Computed values

| compound | space group | theory | permittivity at 633 nm (ε1) | permittivity at 633 nm (ε2) |
|---|---|---|---|---|
| cubic ordered Hf0.5Zr0.5Ta2 | F-43m | r2SCAN | 6.9 | 24 |
| trigonal Ga3Cu8Mg | P3m1 | r2SCAN | -22 | 23 |
| orthorhombic Ag3LiCl6 | Cmmm | r2SCAN | 1.1 | 2.6 |
| monoclinic Al2Pt8Ta | C2/m | r2SCAN | 6.2 | 27 |
| Ca2AuGeSi2 | Fmmm | r2SCAN | 16 | 15 |
| rhombohedral Ga6RhNiBa2 | R-3m | r2SCAN | 2.3 | 25 |
| Sc2Ni2Ge | C2/c | r2SCAN | -0.96 | 17 |
| orthorhombic CuPt3Ca3As4 | Pmmm | r2SCAN | 2.4 | 12 |
| cubic Cu2MgY | Fm-3m | r2SCAN | -8.7 | 6.1 |
| trigonal In2Zn2Au4Sr3 | P-3m1 | r2SCAN | -7.8 | 14 |
| monoclinic Au4Sr3As2 | C2/m | r2SCAN+rVV10 | 11 | 14 |
| delta-HgTi3 | - | r2SCAN | -4.7 | 21 |